Pb2CrUO6 (C2/m) | HSE06 | computed smallest direct band-gap energy Eg,dir 2.91 eV